Calculations on RhNiY in P-6m2, No. 187 with HISS yield a Debye temperature from elastic constants of 289.7 K.

Calculations on Ga3PtLa2 in Imm2, No. 44 with GGA-PBEsol yield a Debye temperature from elastic constants of 223.6 K.

Measurements on Ti2Rh (phase not stated) find a Debye temperature of 478 K (calorimetric). Calculations on Ti2Rh in I4/mmm with r²SCAN yield a Debye temperature from elastic constants of 474.7 K.

With PET-OMAD-S (machine-learned potential), we obtain for AlSc3B8 in P6/mmm, No. 191 a Debye temperature from elastic constants of 1058 K.

Calculations on Ti3TaNb4Si4 in C2/m, No. 12 with PET-OMat-S (machine-learned potential) yield a Debye temperature from elastic constants of 481.0 K.

Calculations on AlZn2Ni3 in Cmmm, No. 65 with GGA-PBEsol yield a Debye temperature from elastic constants of 437.8 K.

Calculations on Y2TlCsSe4 in P-6m2, No. 187 with GGA-PBEsol yield a Debye temperature from elastic constants of 213.9 K.

Calculations on La4Sr2BaO9 in R3, No. 146 with MACE-MPA-0 (machine-learned potential) yield a Debye temperature from elastic constants of 251.8 K.

With GGA-PBEsol, we obtain for SrCa2N2 in P-3m1 a Debye temperature from elastic constants of 369.7 K.

With PET-OMAD-S (machine-learned potential), we obtain for AlCu3 in P6_3/mmc, No. 194 a Debye temperature from elastic constants of 389.6 K.

Calculations on Zn4CuIr2 in Cmmm, No. 65 with GGA-PBEsol yield a Debye temperature from elastic constants of 325.9 K.

With PET-MAD-S 1.6 (machine-learned potential), we obtain for SrCaMgPBi in Cmc21 a Debye temperature from elastic constants of 248.2 K.